First-principles data

hybrid DFT (HSE06) predicts that a Mn dopant on a Ga site (MnGa) in GaN (charge +1, spin 3/2, about Cs symmetry, nucleus: Ga with 4 N at 1.93 to 2.02 Å, 3.18 Å from the atom with the most spin) (remark: the isotropic part lacks core polarization) has an isotropic ⁶⁹Ga hyperfine coupling a of 19.8 MHz and an axial ⁶⁹Ga hyperfine coupling b (A∥ = a + 2b) of 1.02 MHz.